Calculated properties

crystal; symmetry; system; functional; remark; result
(111) surface of TiN with a full oxygen overlayer where the next nitrogen layer would lie and hydrogen on every third oxygen atom; -; reacted OH (split into O (on Ti) and H2O (with OH from the slab, with no bond to the surface)), coverage = 1.08/nm2; r²SCAN on r²SCAN+rVV10 geometries; "an idealized termination; other products may be lower"; work function of the adsorbate-covered surface 4.32 eV
interstitial H in amorphous Ga2O3; -; 180-atom sample no. 6; HISS + transition-state theory with r²SCAN prefactors; "a learned potential made the glass; the activation energy is too high, to judge by measurements; the highest saddle's energy is only estimated"; "activation energy Ea for diffusion of the defect with charge +1 between 100 and 400 °C 1.68 eV; log10 of the pre-exponential factor of the diffusion coefficient in cm²/s, q = +1, from 100 to 400 °C -2.0"
gas-phase reaction Te(NEt2)2 + NH3 → Te(NH2)(NEt2) + HNEt2; -; -; r²SCAN-D4//PBE0-D3(BJ); "not checked against measurements; the barrier from the reactants' complex may be much higher"; enthalpy of activation, ΔH‡, at T = 298 K for a single step, with separated reactants as the zero of enthalpy 54.7 kJ mol⁻¹
clean Si(001)-2×1; -; band of the Si-H stretch of SiH bonded to three Si (one mode per cell) at the reacting site after the step SiH3CH3(g) → SiH2CH3* + H* (at the two atoms of one dimer (bare Si and bare Si)), 2.4 nm² cell; r²SCAN+rVV10; the product may have lower forms; "bond length averaged over the stretching bonds 1.494 Å; Cartesian interatomic force constant along the bond 16.0 eV/Å²"
amorphous HfO2 surface with OH at an areal density of 6.7 nm⁻²; -; "surface O atom (bonded to 3 Hf; 3.9 Å below the adsorbate-free surface's top heavy atom) beside reacted F2 (split into 2 × F (on Hf)), coverage = 0.84/nm2"; HSE06 ΔSCF on r²SCAN+rVV10 geometries; "its lab check passed, but had no case like this; one small patch, and a learned potential made the glass; other products may be lower"; "O 1s BE (vs. E_vac of the adsorbate-free surface, one-point calibration to experiment) 534.21 eV; O 1s core-level shift with respect to the substrate line -0.14 eV"
CH3NHC(ads) → CH3NC(ads) + H(ads) on the Cu(111) surface; -; -; optB88-vdW//rev-vdW-DF2; the same calculation in rev-vdW-DF2 missed its lab check; ETS − EIS, with the adsorbed reactant as initial state 1.47 eV
cubic Sc2O3; Ia-3; Na migration by the interstitial mechanism, path: the lowest for long-range travel, charge +1; DFT-r2SCAN; not checked against measurements; "migration barrier Em 1.57 eV; pressure derivative of the migration barrier, dE_m/dP 5.2 Å³; rate of change of the diffusion barrier with equibiaxial tensile strain in the (001) plane, lowest value over orientations -117 meV/%; biaxial strain sensitivity of the activation energy for migration, (001) plane, tension positive, signed maximum over orientations -17 meV/%; smallest signed change in migration barrier per unit tensile strain over all orientations, uniaxial stress along [110] -100 meV/%; upper limit over orientations of the slope of hopping barrier versus tensile strain, uniaxial loading along [110] 29 meV/%"
neutral Cl atom interacting with a neutral Pb atom in vacuum; -; pair energy minus the sum of the isolated-atom energies, lowest state found; scalar-relativistic MP2; not checked against measurements; "two-body interaction energy at 0.4 Å separation 3829.9 eV; two-body interaction energy at 0.45 Å separation 2728.3 eV; two-body interaction energy at 0.6 Å separation 1139.0 eV; two-body interaction energy at 0.7 Å separation 678.8 eV; two-body interaction energy at 0.8 Å separation 412.0 eV; two-body interaction energy at 0.9 Å separation 257.9 eV"